DFT results

an O vacancy with added N near the interface of amorphous SiO2 on amorphous InGaZnO4 (model 2), 1.8 Å into the amorphous SiO2 from interface 2; HSE06 (remark: one site in one model; this method missed its lab check); one third of the trace of the 14N hyperfine tensor A, atom with the most spin, charge state +3: 46.5 MHz
an O vacancy with added N near the interface of amorphous Al2O3 on amorphous InGaZnO4, 0.7 Å into the amorphous InGaZnO4 from interface 2; HSE06 (remark: one site in one model; this method missed its lab check); one third of the trace of the 14N hyperfine tensor A, atom with the most spin, charge state 0: 28.1 MHz
an O vacancy with added N near the interface of amorphous HfO2 on amorphous In3GaZn2O8, 2.9 Å into the amorphous In3GaZn2O8 from interface 1; HSE06 (remark: one site in one model; this method missed its lab check); one third of the trace of the 14N hyperfine tensor A, atom with the most spin, charge state +2: 37.0 MHz
vacant O site with NH introduced, near the interface of amorphous HfO2 on amorphous In2O3, 5.4 Å from interface 1 on the amorphous HfO2 side; HSE06 (remark: one site in one model; this method missed its lab check); one third of the trace of the 14N hyperfine tensor A, atom with the most spin, charge state +1: 27.4 MHz